Calculated properties

PBEsol on r2SCAN geometries run on amorphous SiO₂ with free OH at a surface density of 1.4 groups/nm², one impact of a neutral 35 eV Ar atom, incident along the normal, aimed at a point 0.1 Å from the highest Si atom, on a line that passes 1.28 Å from O at the top and 1.96 Å from H 0.1 Å above the top, slab at 0 K (remark: not checked against measurements; a longer run might end differently; one trajectory, not a mean; a learned potential made the glass) finished: net energy change of the relaxed slab plus any departed species at rest, relative to the pristine slab and the free projectile = 2.88 eV